Simulation summary

crystal & system & method & remark & result \\
\hline
pristine surface of amorphous InGaZnO$_{4}$ & surface Zn atom (bonded to 4 O; 1.6 Å below the adsorbate-free surface's top heavy atom) beside intact adsorbed SiH(NMe2)3, surface concentration Γ = 0.86 nm⁻² & r²SCAN ΔSCF on r²SCAN+rVV10 geometries & its lab check passed, but had no case like this; one small patch, and a learned potential made the glass; at best metastable, as a reacted form is lower; a bond of the surface opens & E$_{B}$(Zn 2p3/2) − E$_{B}$(substrate Zn 2p3/2) 0.14 eV; Zn 2p3/2 XPS shift due to initial-state effects, measured from the substrate's own peak 0.02 eV; relaxation contribution to the Zn 2p3/2 chemical shift with respect to the substrate peak 0.12 eV \\
clean (10$\bar{1}$0) surface of wurtzite ZnO & surface Zn atom (bonded to 3 O, and to N of the adsorbate; 0.1 Å above the adsorbate-free surface's top heavy atom; one of 2 alike) beside the adsorbed product of the step Hf(NEtMe)4 → Hf(NEtMe)3* + NEtMe*, surface concentration Γ = 0.75 nm⁻² & HSE06 ΔSCF on r²SCAN+rVV10 geometries & its lab check passed, but had no case like this; the product may have lower forms & E$_{B}$(Zn 2p3/2) − E$_{B}$(substrate Zn 2p3/2) -0.06 eV \\